Simulation summary

Compound	Symmetry	Functional	Result
OsRuLa2P2O2	P-4m2	hybrid DFT (HSE06)	calculated energy band gap 0.0 eV
KFeAlF6	C2/c	r2SCAN+U	average volume per atom 15 Å^3/atom
Al11Ga3	Immm	DFT (r2SCAN)	ε2^inter(3 eV) 8.6; ε2^inter(5 eV) 1.6
SnScLa2O	P4/mmm	DFT (r2SCAN)	ε2^inter(3 eV) 12; ε2^inter(5 eV) 5.6